Simulation summary

compound	space group	system	theory	remark	result
monoclinic YSc$_4$N$_5$	C2/m	(100) slab, film 13.9 angstroms in thickness	GGA-PBE	doubtful: it includes the strain energy of another functional's geometry	E$_{surf}$ 2.9 J/m²
orthorhombic IrSnO$_4$	Cmmm	(100) slab, film 6.6 angstroms in thickness	GGA-PBE	-	avg. NN distance r$_{NN}$ 1.979 Å; film thickness (nucleus to nucleus) 6.036 Å; shortest interatomic distance 1.930 Å
tetragonal Ba$_2$HfO$_4$	I4/mmm	(001) slab, film 13.5 angstroms in thickness	GGA-PBEsol	doubtful: it includes the strain energy of another functional's geometry	E$_{surf}$ 0.6 J/m²
monoclinic ordered Hf$_{0.5}$Ti$_{0.5}$Si	P2$_1$/m	-	GGA-PBE	-	N(E) within ~0.2 eV of E$_F$ 0.270 states/eV per atom
monoclinic Sn$_3$Si$_2$GeO$_{12}$	P2	-	r²SCAN	-	volume 14 Å^3/atom
FeB-type HfSi	Pnma	neutral Si interstitial, 32-atom cell, Hf-rich	PET-OMat-S (machine-learned potential)	-	energy of formation 5.9 eV
triclinic InSb$_3$Se$_2$Te$_4$	P1	S substituting for Se (S$_\text{Se}$) (next to 1 In and 2 Sb), 1 in every 6 substituted	PBE+D3(BJ)	-	substitution energy -0.1 eV
hexagonal ordered Na$_{0.75}$Li$_{0.25}$S	P-6m2	-	LDA	-	conduction-band effective mass 0.39 m_e